Simulation summary

Calculations on As2 La2 O2 Ti1 Zn1 [P4̄m2, tetragonal] (on the lattice of La2TiZnSb2O2) with GGA-PBEsol yield a theoretical band gap of 0.00 eV.

Calculations on Cd1 Sc2 Zr1 [P4/mmm, tetragonal] with GGA-PBEsol yield a density of states within about 0.2 eV of the Fermi level of 1.058 states/eV per atom.

Calculations on Ag2 Ge1 La1 Sb1 [P4/nmm, tetragonal] with OFR2 yield a density of states within about 0.2 eV of the Fermi level of 0.153 states/eV per atom.

Calculations on Mg1 O8 Zn7 [P3m1, trigonal] with MACE-MPA-0 (machine-learned potential) yield a volume of 12.4 Å³ per atom.

With PBE0-1/3, we obtain for Mg2Zn5STe6 [Cm] (on the lattice of Mg2Cd5STe6) a theoretical smallest direct gap of 2.805 eV.

Calculations on O6 Sn2 V1 [P4₂/mnm, tetragonal] with PET-OMat-S (machine-learned potential) (remark: not the ground state) yield a bulk modulus of 187 GPa.

Calculations on Al3 Zr2 [Fdd2, orthorhombic] with GGA-PBEsol yield a reflectance at 589 nm of 51.70 %, a refractive index at 589 nm of 3.472, an extinction coefficient at 589 nm of 2.959, a refractive index at 193 nm of 1.443 and an extinction coefficient at 193 nm of 2.803.

Calculations on 1T-niobium(IV) sulfide with rev-vdW-DF2 yield an energy of formation of -1.19 eV per atom. Experiment gives NbS2 (phase not stated) a formation enthalpy of -356 kJ/mol (298.15 K).

Calculations on Hf1 Ir1 Mn1 Sn1 [F4̄3m, cubic] with BLYP yield a lowest optical phonon at the zone centre (negative if imaginary) of 134.8 cm⁻¹.

With HSE06 hybrid DFT, we obtain for Al1 N5 Sc4 [I4/m, tetragonal] a theoretical band gap of 1.31 eV.

With r2SCAN meta-GGA, we obtain for Te3 Y8 [R3̄m, rhombohedral] (at 8 GPa) a lattice constant a of 3.771 Å, a lattice constant c of 75.46 Å, a density of 5.864 g/cm³, a mean distance to the nearest neighbour of 3.120 Å, a shortest distance from Y to its first shell of neighbours of 2.955 Å and a longest distance from Y to its first shell of neighbours of 3.771 Å.

Calculations on In3 Pd4 [R3̄, rhombohedral] (+0.75% uniaxial strain along [1-100]) with r²SCAN+D3(BJ)-ATM yield a density of states within about 0.4 eV of the Fermi level of 0.345 states/eV per atom.

With r2SCAN meta-GGA, we obtain for Al1 In1 N2 [Pmc2₁, orthorhombic] a hole mass (harmonic mean over directions) of 0.595 m_e, a shear modulus (Hill average) of 86.05 GPa, a Young's modulus (Hill average) of 221.5 GPa, a Poisson's ratio (Hill average) of 0.287 and a Vickers hardness (empirical estimate) of 12.99 GPa.

With r²SCAN+rVV10, we obtain for 6R-tantalum(IV) selenide (+1% biaxial strain in the (0001) plane, other dimensions held) a theoretical band gap of 0.00 eV. Experimentally, unstrained TaSe2 (phase not stated) has a band gap of 0 eV (a metal, no gap).

Calculations on Ag2 Gd2 In1 [P4/mbm, tetragonal] with r2SCAN meta-GGA yield a theoretical band gap of 0.00 eV.

Calculations on Au2 Cd1 Mn1 [Fm3̄m, cubic] with WC yield a net moment of 1.02 μB per atom.